Formula, Symmetry, Case, Functional, Remark, Result
amorphous InGaZnO_x (In/Ga/Zn molar ratio 2/1/3), -, "Zn atom (bonded to 4 O; 2.10 Å from the defect) at an O vacancy (charge +2; the missing O was bonded to 1 In, 1 Ga and 2 Zn; nearest metals Zn at 2.1 Å, Zn at 2.1 Å, In at 2.4 Å, Ga at 2.6 Å and In at 3.0 Å)", LAK on r2SCAN geometries, such values missed their lab check; a learned potential made the glass, ⁶⁷Zn quadrupolar coupling constant C_Q 21.5 MHz
the reaction SiH3OCH(CH2N(CH3)2)(CH3)* → SiH2OCH(CH2N(CH3)2)(CH3)* + H* on Ni/Si-terminated NiSi(111), -, -, harmonic transition-state theory on RPBE//rev-vdW-DF2, the saddle has no imaginary mode on a rigid slab; it probably has a faster way to split; DFT didn't follow the whole path, "lg(k_rev/s⁻¹) at 300 °C, site-normalised, unit coverages 0.9; log10 γ at 300 °C, γ = reaction probability per gas-surface collision -14.7"
atomic N adsorbed on bare bixbyite Y2O3(111), -, coverage 0.52 per nm², rev-vdW-DF2//r2SCAN+rVV10, not checked against measurements, "adsorption energy E_ads (negative = exothermic) -2.21 eV; adsorption energy per half N2 molecule consumed, free N2 as reference 2.95 eV"
short-circuited Ru(0001)/Hf0.5Zr0.5O2(111)/Ru(0001) capacitor with a polar Pca2_1 film, -, "6 cation planes thick, ordered alloy, hcp Ru strained to fit the film, abrupt single-domain model, polarization counted from cubic fluorite, with 1/4 O removed for each outermost cation at its top interface, polarized toward the top interface", PBEsol on r2SCAN+rVV10 geometries, the same calculation in HSE06 missed its lab check, Schottky barrier for electrons Φ_Bn (P away from the contact) 1.53 eV; E_C − E_F at the interface that the polarisation points towards 1.59 eV; hole injection barrier at the electrode from which the polarization points away 2.48 eV; hole barrier height for polarization directed toward the interface 2.42 eV
the third intermediate in the aqueous cleavage of the Si-O bond of SiF3-OSiH3 (a cluster model of SiO2) by water (helped by HF), -, "3 further explicit waters, etchant at 1 mol/L, associative path; at this point: adduct", ωB97M-V/SMD//B3LYP-D4, -, Si–O(leaving group) Wiberg bond index 0.39; intrinsic atomic orbital partial charge on the central silicon atom 2.03 e; IAO charge on the leaving O -0.86 e
the intermediate in the aqueous cleavage of the Si-O bond of Si(OSiH3)2F-OSiH3 (a cluster model of SiO2) by OH⁻ with N(CH3)4⁺, -, "3 further explicit waters, etchant at 1 mol/L, its parts already together, associative path; at this point: adduct", B3LYP-D4/C-PCM, -, r(Si–O_leaving) 1.743 Å
α-cristobalite SiO2(101) slab terminated by 2.4 Me3SiO and 2.4 OH groups per nm² of surface, -, "O atom (in a molecule with no bond to the surface; bonded to H and C; accepting an H bond from O, donating an H bond to O) of intact adsorbed MeOH, coverage 0.61 per nm²", r2SCAN+rVV10, one of several forms of this termination, d(O–H) 0.97 Å; d(O–C) 1.43 Å; H···acceptor distance of the hydrogen bond accepted from O 1.71 Å; H···O hydrogen-bond length (as donor) 2.03 Å; height above the topmost non-hydrogen atom of the adsorbate-free surface -1.9 Å
an isolated pair of neutral Se and Sn atoms, -, "lowest electronic state found, head-on collision, by centre-of-mass energy", scalar-relativistic ωB97M-V, not checked against measurements, r_min(E = 1 eV) 1.813 Å; r_min(E = 3 eV) 1.752 Å; r_min(E = 10 eV) 1.617 Å; r_min(E = 30 eV) 1.415 Å; r_min(E = 100 eV) 1.145 Å; r_min(E = 300 eV) 0.908 Å
wurtzite ZnO containing 8.33 at.% calcium relative to total cations, -, "(0001) film at -1% biaxial strain, one quasi-random Zn44Ca4O48 cell, single domain", DFT (r2SCAN), not checked against measurements, second-order elastic constant C11 198 GPa; second-order elastic constant C12 127 GPa; second-order elastic constant C13 114 GPa; second-order elastic constant C33 206 GPa; second-order elastic constant C44 34 GPa
InGaZnO4, P2/m, "O vacancy defect, Ga and Zn ordered in rows, charge 0, on the O site with 2 Ga at 1.88 to 2.15 Å and 2 Zn at 1.97 Å, atom: Ga with 4 O at 1.95 to 2.19 Å, 1.6 Å from the defect", HSE06 ΔSCF on r2SCAN geometries, "such values missed their lab check, which had only other elements", "E_B(Ga 2p) − E_B(Ga 2p, perfect crystal) -0.43 eV"
OCHNCH(O)CO on Cu(111), -, -, optB88-vdW//rev-vdW-DF2, "the same calculation in rev-vdW-DF2 missed its lab check; some starts fell apart, so it may be short-lived", ΔE_f [H2O(g)/CH4(g)/NH3(g)/H2(g) reference] 5.74 eV
amorphous InGaZnO_x (In/Ga/Zn molar ratio 1/1/2), -, "Zn atom (with a share of the trapped electrons; neighbours O at 1.96, 1.99 and 2.48 Å; nearest metal Zn at 2.40 Å; 1.63 Å from the defect) at an O vacancy (charge 0; the missing O was bonded to 1 In, 1 Ga and 2 Zn; nearest metals Zn at 1.6 Å, Zn at 1.7 Å, In at 2.1 Å, Ga at 2.9 Å and Ga at 3.7 Å)", LAK on r2SCAN geometries, such values missed their lab check; a learned potential made the glass; includes a lasting rearrangement of the glass, ⁶⁷Zn quadrupolar coupling constant C_Q 37.6 MHz; quadrupolar asymmetry 0.20